Simulation summary

We ran r2SCAN meta-GGA on CoBiAs [P21/c] and found that its electrons per atom (filled shells, As 4s) is 1.7, its band centre from the Fermi level (filled shells, As 4s) is -11.25 eV, its electrons per atom (filled shells, As 4p) is 3.5 and its band centre from the Fermi level (filled shells, As 4p) is -3.63 eV.
When RuHBrCl6 [C2] is calculated with r²SCAN+rVV10, the electrons per atom (filled shells, Cl 3p) is 5.2 and the band centre from the valence band top (filled shells, Cl 3p) is -2.96 eV.